Within PET-MAD-S 1.6 (machine-learned potential), In3Ga2AlP6 (P3m1) is found to have a volume of 23.0 Å³/atom.